Computed values

With DFT (PBEsol), we obtain for Pu2RuOsB8 (Amm2) (remark: not the ground state) an average nearest-neighbor distance around Ru (CN = 10) of 2.316 Å.